First-principles data

m-hafnium(IV) oxide, (Ta$_\text{Hf}$ + In$_\text{Hf}$) complex, charge +1, spin 1/2, about C1 symmetry, nucleus: In with 7 O at 2.11 to 2.37 Å, part of the defect, 2.2 Å from the atom with the most spin; DD-PBE0 on HSE06 geometries; ¹¹⁵In nuclear quadrupole coupling constant 108 MHz; integrated spin magnetization in the atom's Voronoi volume -0.004 electrons
bixbyite diindium trioxide [#206], (Ga$_\text{In}$ + Ga$_\text{In}$) complex, charge +1, spin 1/2, on the In site with 6 O at a mean 2.18 Å and the In site with 6 O at a mean 2.19 Å, about C1 symmetry, nucleus: In with 6 O at 2.13 to 2.21 Å, 2.19 Å from the atom with the most spin; HSE06; ¹¹⁵In nuclear quadrupole coupling constant -93.9 MHz; η$_{Q}$ 0.25; integrated spin magnetization in the atom's Voronoi volume -0.009 electrons; s-projected spin magnetization within the atom's PAW sphere -0.005 electrons; spin-up minus spin-down p occupation in the atom's PAW sphere -0.007 electrons; d-orbital spin population in the atom's PAW sphere -0.001 electrons
indium gallium zinc oxide (InGaZnO$_{4}$) [#10], (Vac$_\text{O}$ + Vac$_\text{O}$) complex, Ga and Zn ordered in rows, charge +1, spin 1/2, on the O site with 3 In and 1 Zn at a mean 2.12 Å and the O site with 3 In and 1 Zn at a mean 2.12 Å, about C2h symmetry, nucleus: In with 4 O at 2.17 to 2.26 Å, 3.3 Å from the atom with the most spin, mean of 2 alike; PBEsol on HSE06 geometries (remark: this charge is never the stable one); ¹¹⁵In nuclear quadrupole coupling constant 228 MHz; integrated spin magnetization in the atom's Voronoi volume 0.066 electrons
rutile SnO2 [P42/mnm], In on Sn's site next to Nb on Sn's site, charge +1, spin 1/2, about Cs symmetry, nucleus: In with 6 O at 2.09 to 2.28 Å, part of the defect, 2.28 Å from the atom with the most spin; DD-PBE0 on HSE06 geometries; ¹¹⁵In nuclear quadrupole coupling constant 223 MHz; integrated spin magnetization in the atom's Voronoi volume -0.005 electrons
β-gallium sesquioxide, (Mg$_\text{Ga}$ + In$_\text{Ga}$) complex, charge 0, spin 1/2, on the Ga site with 6 O at a mean 2.00 Å and the Ga site with 6 O at a mean 2.00 Å, about C1 symmetry, nucleus: In with 6 O at 2.08 to 2.20 Å, part of the defect, 4.8 Å from the atom with the most spin; DD-PBE0 on HSE06 geometries; ¹¹⁵In nuclear quadrupole coupling constant 130 MHz; integrated spin magnetization in the atom's Voronoi volume 0.000 electrons